Simulation summary

| Compound | Space group | Case | Theory | Result |
|---|---|---|---|---|
| Au3MoZn2 | P4/mmm | in the MoRh3Zn2 lattice | r2SCAN | resistivity times mean free path, ρλ (along c) 12.84 10⁻¹⁶ Ω m² |
| La2RhZnC | P4/mmm | - | r2SCAN | resistivity times mean free path, ρλ (along c) 10.66 10⁻¹⁶ Ω m² |
| RuTi2 | P4/mmm | - | PBEsol | resistivity times mean free path, ρλ (along c) 14.08 10⁻¹⁶ Ω m² |
| AlCaCu | I4/mmm | - | r2SCAN | resistivity times mean free path, ρλ (along c) 132.4 10⁻¹⁶ Ω m²; energy relative to the P-62m structure -19.62 meV/atom |
| Cu5In | P-6m2 | - | r2SCAN | resistivity times mean free path, ρλ (along c) 9.960 10⁻¹⁶ Ω m² |
| BaZnGa2Si | I-4m2 | - | PBEsol | resistivity times mean free path, ρλ (along c) 37.83 10⁻¹⁶ Ω m² |
| AuHfZn4 | P6/mmm | - | r2SCAN | resistivity times mean free path, ρλ (along c) 8.845 10⁻¹⁶ Ω m² |
| Ba3Sr | P-6m2 | - | PBEsol | resistivity times mean free path, ρλ (along c) 30.95 10⁻¹⁶ Ω m² |